{"compound": "ZrAl6 intermetallic", "space_group": "Fm-3m", "method": "MS2", "remark": "doubtful: it includes the strain energy of another functional's geometry", "energy of formation [eV per atom]": -0.19}
{"compound": "CoSSe", "space_group": "Pmn21", "system": "ferromagnetic configuration", "method": "DFT (r2SCAN)", "density of states within about 0.4 eV of the Fermi level [states/eV per atom]": 0.356, "spin polarisation near the Fermi level [%]": 74.93, "largest spin moment on one atom [μB]": 0.998}